DFT results

tetragonal Rh2SrGe2 in I4/mmm, No. 139 / DFT (r2SCAN) / ħω_p,a: 3.5 eV / plasma energy along the c axis: 4.9 eV
trigonal Y2CF2 in P-3m1, No. 164 / DFT (r2SCAN) / highest lattice vibrational frequency: 590 cm-1 / ωLO,max at Γ: 589 cm-1 / phonon band center: 271 cm-1 / equivalent Debye temperature for the first phonon frequency moment: 521 K / widest phononic band gap: 0 cm-1 / zero-point energy (ZPE): 50.5 meV atom⁻¹